DFT results

| Formula | Space group | Method | DD-r²SCANH direct–fundamental gap difference Eg,dir − Eg [eV] |
|---|---|---|---|
| Ba2Lu2O5 (barium lutetium oxide) | #55 | DD-r2SCANH with spin-orbit coupling | 0.15 |